Computed values

When Pt(PF₃)₃ + N₂O → PtO(PF₃)₃ + N₂ (O transfer, gas phase) is calculated with ωB97X-D3(BJ), the Hirshfeld stockholder charge of the first reactant's platinum atom is -0.03 e, the separation between the N and O atoms of the second reactant's reacting bond is 1.18 Å, the N–O Mayer bond order in the second reactant (reacting bond) is 1.74 and the Hirshfeld partial charge on N at the reaction site of the second reactant is 0.22 e.